Calculated properties

r2SCAN ΔSCF on r2SCAN+rVV10 geometries gives a surface In atom (bonded to 5 O, and to F of the adsorbate; 1.2 Å below the adsorbate-free surface's top heavy atom; one of 4 alike) beside reacted MoF6 (split into F5MoO (with O from the slab, on In) and F (on In)) on clean (111) facet of bixbyite-structured In2O3 (coverage 0.56 per nm²) (remark: its lab check passed, but had no case like this; its calibration, in a metal, may not carry over; other products may be lower) a core-level In 3d5/2 binding energy (from the vacuum level of the adsorbate-free surface, calibrated to one measured line) of 449.57 eV.